Simulation summary

When MgCo3MnO8 (C2, no. 5) (temp. 300 K) is calculated with r2SCAN+U, the cubic forces at classical thermal displacements percent of harmonic is 13, the four phonon percent of heat carrying phonons scattering is 8 and the tunnelling percent of conductivity is 2.
When Lu2MgSe4 (Fd-3m) (at 300 K) is calculated with r2SCAN+rVV10, the cubic forces at classical thermal displacements percent of harmonic is 20, the four phonon percent of heat carrying phonons scattering is 11 and the tunnelling percent of conductivity is 4.
We ran r2SCAN+rVV10 on Y2CBr2 (R-3m, no. 166) (temp. 600 K) and found that its cubic forces at classical thermal displacements percent of harmonic is 24, its four phonon percent of heat carrying phonons scattering is 10 and its tunnelling percent of conductivity is 5.
We ran r2SCAN meta-GGA on spinel CdCr2Se4 (Fd-3m, no. 227) (temp. 600 K) and found that its cubic forces at classical thermal displacements percent of harmonic is 24, its four phonon percent of heat carrying phonons scattering is 12 and its tunnelling percent of conductivity is 6.
When RbNaS (P4/nmm, no. 129) (temp. 300 K) is calculated with r2SCAN+rVV10, the cubic forces at classical thermal displacements percent of harmonic is 24, the four phonon percent of heat carrying phonons scattering is 12 and the tunnelling percent of conductivity is 5.
We ran r2SCAN+rVV10 on GeS2 (Ibam, no. 72) (temp. 600 K) and found that its cubic forces at classical thermal displacements percent of harmonic is 22, its four phonon percent of heat carrying phonons scattering is 31 and its tunnelling percent of conductivity is 5.
When Mn2CrO4 (C2/c, no. 15) (temp. 300 K) is calculated with r2SCAN+U, the cubic forces at classical thermal displacements percent of harmonic is 16, the four phonon percent of heat carrying phonons scattering is 3 and the tunnelling percent of conductivity is 2.
When Hf2ZrNi4Bi4 (I-42m, no. 121) (temp. 300 K) is calculated with r2SCAN meta-GGA, the cubic forces at classical thermal displacements percent of harmonic is 14, the four phonon percent of heat carrying phonons scattering is 3 and the tunnelling percent of conductivity is 1.
When Ba3AlSb3 (Cmce) (at 600 K) is calculated with r2SCAN+rVV10, the cubic forces at classical thermal displacements percent of harmonic is 30, the four phonon percent of heat carrying phonons scattering is 11 and the tunnelling percent of conductivity is 25.
We ran r2SCAN+U on Ba2FeRuO6 (Fm-3m, no. 225) (temp. 300 K) and found that its cubic forces at classical thermal displacements percent of harmonic is 17, its four phonon percent of heat carrying phonons scattering is 7 and its tunnelling percent of conductivity is 7.
When YCrS3 (Pnma, no. 62) (temp. 300 K) is calculated with r2SCAN meta-GGA, the cubic forces at classical thermal displacements percent of harmonic is 16, the four phonon percent of heat carrying phonons scattering is 14 and the tunnelling percent of conductivity is 10.
We ran r2SCAN meta-GGA on HfZrO4 (I4_1md, no. 109) (temp. 600 K) and found that its cubic forces at classical thermal displacements percent of harmonic is 19, its four phonon percent of heat carrying phonons scattering is 12 and its tunnelling percent of conductivity is 10.
We ran r2SCAN meta-GGA on V5Te4 (C2/m) (at 300 K) and found that its cubic forces at classical thermal displacements percent of harmonic is 16, its four phonon percent of heat carrying phonons scattering is 3 and its tunnelling percent of conductivity is 1.
We ran r2SCAN meta-GGA on wolframite-type ScTaO4 (P2/c) (at 300 K) and found that its cubic forces at classical thermal displacements percent of harmonic is 14, its four phonon percent of heat carrying phonons scattering is 3 and its tunnelling percent of conductivity is 4.
We ran r2SCAN meta-GGA on FeRh2Se4 (C2/m) (at 600 K) and found that its cubic forces at classical thermal displacements percent of harmonic is 27, its four phonon percent of heat carrying phonons scattering is 16 and its tunnelling percent of conductivity is 15.
When SrCa8As6 (R-3, no. 148) (temp. 600 K) is calculated with r2SCAN+rVV10, the cubic forces at classical thermal displacements percent of harmonic is 26, the four phonon percent of heat carrying phonons scattering is 12 and the tunnelling percent of conductivity is 27.
When Sr2CaS3 (P-3m1, no. 164) (temp. 300 K) is calculated with r2SCAN+rVV10, the cubic forces at classical thermal displacements percent of harmonic is 17, the four phonon percent of heat carrying phonons scattering is 7 and the tunnelling percent of conductivity is 1.
When BaRhRuO6 (P312, no. 149) (temp. 600 K) is calculated with r2SCAN meta-GGA, the cubic forces at classical thermal displacements percent of harmonic is 23, the four phonon percent of heat carrying phonons scattering is 14 and the tunnelling percent of conductivity is 16.
We ran r2SCAN meta-GGA on NaInW2O8 (P2/c, no. 13) (temp. 600 K) and found that its cubic forces at classical thermal displacements percent of harmonic is 19, its four phonon percent of heat carrying phonons scattering is 9 and its tunnelling percent of conductivity is 28.
We ran r2SCAN meta-GGA on ZnGaAlSe4 (I-4, no. 82) (temp. 600 K) and found that its cubic forces at classical thermal displacements percent of harmonic is 26, its four phonon percent of heat carrying phonons scattering is 14 and its tunnelling percent of conductivity is 2.
When Al4As2O9 (Pbam, no. 55) (temp. 300 K) is calculated with r2SCAN meta-GGA, the cubic forces at classical thermal displacements percent of harmonic is 13, the four phonon percent of heat carrying phonons scattering is 3 and the tunnelling percent of conductivity is 3.
We ran r2SCAN+rVV10 on BaSnTe2 (P2_1/c, no. 14) (temp. 300 K) and found that its cubic forces at classical thermal displacements percent of harmonic is 24, its four phonon percent of heat carrying phonons scattering is 13 and its tunnelling percent of conductivity is 11.
When LaY3Sc4O12 (Pm) (at 300 K) is calculated with r2SCAN meta-GGA, the cubic forces at classical thermal displacements percent of harmonic is 14, the four phonon percent of heat carrying phonons scattering is 13 and the tunnelling percent of conductivity is 20.
We ran r2SCAN meta-GGA on CaMg3O4 (Pmmm) (at 600 K) and found that its cubic forces at classical thermal displacements percent of harmonic is 18, its four phonon percent of heat carrying phonons scattering is 23 and its tunnelling percent of conductivity is 18.